Al3 Co2 Ru1 in P4/mmm, #123
functional: hybrid DFT (HSE06)
lowest optical-branch frequency at the BZ center (negative for an imaginary mode): 149.4 cm-1

N1 P1 S2 Y4 in P2/m, #10
functional: DFT (r2SCAN)
ΔHf: -2.09 eV per atom

TiZnSi in Cmcm
functional: DFT (LDA)
electronic density of states near the Fermi level (within about 0.2 eV): 0.623 states/eV per atom

Cd2 In1 Na1 S1 Se3 in Cm, #8
functional: DFT (PBEsol)
lowest optical-branch frequency at the BZ center (negative for an imaginary mode): 44.04 cm-1

S2 Sb2 Se1 in R-3m, #166, under 4.5 GPa pressure
functional: r²SCAN+D3(BJ)
relative volume change: -8.719 %

RbSrAs in P4/nmm
functional: HLE17
effective mass of electrons: 0.28 m₀

In1 Ru3 Y4 in P4/mmm, #123
functional: PET-OMat-S (machine-learned potential)
mean atomic volume: 21.3 Å³/atom

Cu2 Zn3 in R-3m, #166, constrained to the Pd2Zn3 lattice
functional: DFT (r2SCAN)
electronic density of states near the Fermi level (within about 0.2 eV): 0.226 states/eV per atom

Ni2 O6 Sb1 Sc1 in R3, #146, -1.5% (11-20) biaxial strain
functional: hybrid DFT (HSE06)
remark: not the ground state
strain perpendicular to the (11-20) plane: 1.268 %

ordered GaP0.25As0.5Sb0.25 in Amm2, #38
functional: DFT (PBEsol)
ΔHf: -0.25 eV per atom

Cu1 Ga3 Sc2 in P3m1, #156
functional: WC
electronic density of states near the Fermi level (within about 0.2 eV): 0.238 states/eV per atom

In1 O12 Sc7 in Pm, #6
functional: DFT (r2SCAN)
remark: without LO-TO splitting
highest Γ-point phonon frequency: 676 cm-1

ordered Sc0.4Al0.6N in Imm2, #44
functional: DFT (r2SCAN)
remark: doubtful
effective mass of electrons: 0.84 m₀

Ag2 In1 in C2/c, #15
functional: HISS
mean atomic volume: 19.1 Å³/atom

Se5 Sn3 Te1 in R3, #146
functional: rVV10
mean atomic volume: 28.0 Å³/atom

YClI2 in C2/m
functional: rVV10
ΔHf: -2.02 eV per atom